First-principles data

rSCAN predicts that Pt2Te3 [R-3m] has a density of states within about 0.4 eV of the Fermi level of 0.297 states/eV per atom.
PBEsol+D3 predicts that the quartz-type GeO₂ (10-11) surface (13.8 Å thin film) has an electron affinity of 6.89 eV.
optB88-vdW predicts that neutral Bᵢ in SrMg₆Al₂ [P4/mmm] (72-site supercell, all Δμ = 0 relative to the elemental phases) (remark: doubtful: it includes the strain energy of another functional's geometry) has a formation energy of 0.91 eV.
HSEsol gives the Ti₅Au₂Al (100) surface [I4/mmm] (8.0 Å thin film) a computed band gap of 0.00 eV.
HSE06 predicts that a (010)-oriented slab of CaAuZn₂ (~10 Å thick, indexed on the ordered crystal's axes) has a density of states within about 0.2 eV of the Fermi level of 0.479 states/eV per atom.
PBEsol gives the Ag₂MnCr₂S₆ (010) surface [C2/m] (10.2 Å thin film) a largest spin moment on one atom of 3.009 μB.
Stillinger-Weber (force field) predicts that ordered Hg₀.₅Zn₀.₅Se [Pna2₁] has a bulk modulus of 58 GPa.
SCAN+rVV10 predicts that Cd_Zn in YIrZn [P31m] (1 of 9 replaced) (remark: doubtful: it includes the strain energy of another functional's geometry) has a substitution energy of 0.50 eV.